Simulation summary

Crystal  Symmetry  Functional  Enthalpy of formation [eV atom⁻¹]
CuO$_{2}$Sn  P4mm, No. 99  rev-vdW-DF2  -0.96